{"formula": "amorphous SiO2 film surface with an areal OH density of 4.1/nm²", "case": "reaction [C4H9O3P]H* + RuO4 → [C4H9O3P]ORuO2(OH)* at a full inhibitor layer of butylphosphonic acid (bound by BuPO3H2 + OH* → PC4H10O3* + H2O; 3.4 per nm²), supercell area of 1.45 nm²", "xc": "optB88-vdW//r2SCAN+rVV10", "remark": "not checked against measurements; one patch of a glass that a learned potential made; the slab has a lower form", "transition-state energy (relative to the separated reactants) [eV]": 0.54, "activation barrier (from the adsorbed state) [eV]": 1.28, "reaction energy (from the separated reactants to the adsorbed products) [eV]": -1.10}